First-principles data

- cubic diamond (C), O(C)-O(C) associate, charge +1, spin 1/2, about Cs symmetry, nucleus: C with 4 C at 1.47 to 1.55 Å, 1.47 Å from the atom with the most spin, mean of 2 alike: HSE06 hybrid DFT isotropic ¹³C hyperfine coupling a -29.3 MHz, axial ¹³C hyperfine coupling b (A∥ = a + 2b) 1.16 MHz, net spin on the atom (in its Voronoi cell) -0.003 electrons, net s spin on the atom (in its PAW sphere) -0.005 electrons, net p spin on the atom (in its PAW sphere) -0.019 electrons
- 3C-SiC [F-43m], B on Si's site next to a vacancy of Si, 3C polytype, charge -1, spin 1, about Cs symmetry, nucleus: C with 3 Si at 1.84 to 1.85 Å, 3.4 Å from the atom with the most spin, mean of 2 alike: PBEsol on HSE06 geometries (remark: the ground state is unsure; may be spin-contaminated) isotropic ¹³C hyperfine coupling a 44.0 MHz, axial ¹³C hyperfine coupling b (A∥ = a + 2b) 23.2 MHz, net spin on the atom (in its Voronoi cell) 0.542 electrons